Calculated properties

compound	case	method	remark	isotropic ⁶⁹Ga hyperfine coupling a [MHz]	axial ⁶⁹Ga hyperfine coupling b (A∥ = a + 2b) [MHz]
α-gallium(III) nitride	nitrogen–iron complex (N_i–Fe_Ga), charge -1, spin 3/2, about Cs symmetry, nucleus: Ga with 5 N at 1.92 to 2.03 Å, 3.17 Å from the atom with the most spin	r2SCAN on HSE06 geometries	the isotropic part lacks core polarization; in a test radical the isotropic part was over 25% off the all-electron value	8.61	0.90